Computed values

Within r2SCAN, the (11-23) face of rhombohedral intermetallic Er2GaAl3 (space group R-3m, #166) is found to have a work function φ of 3.70 eV. Within r2SCAN, the (110) face of L12 Ni3Si (no spin) is found to have a work function φ of 4.78 eV. Within r2SCAN, the (211) face of tetragonal Pt3Ge (platinum germanide) (space group I4/mcm, #140) is found to have a work function φ of 5.20 eV. The (211) face of cubic YPd3S4 (yttrium palladium sulfide) (space group Pm-3n, #223) was studied in r2SCAN+rVV10, where its work function φ equals 5.04 eV. The (113) surface of SbTeSe3 (space group P21/m) was studied in r2SCAN+rVV10, where its work function φ equals 5.00 eV. Within r2SCAN, the (102) surface of Ni4SnGe3 (space group P21/m) (no spin) is found to have a work function φ of 4.75 eV. Within r2SCAN, the (10-1) face of monoclinic Sr2ReN3 (strontium rhenium nitride) (space group C2/c, #15) is found to have a work function φ of 2.20 eV. Within r2SCAN, the (001) face of orthorhombic intermetallic Sr2Rh2Cu (space group Immm, #71) is found to have a work function φ of 1.95 eV. The (010) face of orthorhombic Sc3SiS2 (space group Immm, #71) was studied in r2SCAN, where its work function φ equals 3.30 eV. The (210) face of MnP-type VAs was studied in r2SCAN, where its work function φ equals 4.57 eV. Within r2SCAN+rVV10, the (11-23) face of rhombohedral LuScO2 (lutetium scandium oxide) (space group R-3m, #166) is found to have a work function φ of 3.08 eV. Within r2SCAN, the (111) face of L12 Pd3Sc (space group Pm-3m, #221) is found to have a work function φ of 4.40 eV. The (10-12) face of hexagonal CdTi3N2 (cadmium titanium nitride) (space group P63/mmc, #194) was studied in r2SCAN, where its work function φ equals 3.48 eV. Within r2SCAN, the (101) face of tetragonal Ag8Se (silver selenide) (space group I4/mmm, #139) is found to have a work function φ of 4.79 eV. The (100) surface of Pt5B2 (space group C2/c) was studied in r2SCAN+rVV10, where its work function φ equals 5.27 eV. The (130) face of tetragonal Nb3As (niobium arsenide) (space group P42/n, #86) was studied in r2SCAN+rVV10, where its work function φ equals 3.83 eV.